Computed values

According to r²SCAN+rVV10, a B10F12(114) slab [I41/a] has a surface energy per unit area of 0.16 J/m^2.
At the r2SCAN meta-GGA level, a Li4MgGe(0001) slab [P-3m1] shows a surface energy per unit area of 0.49 J/m^2.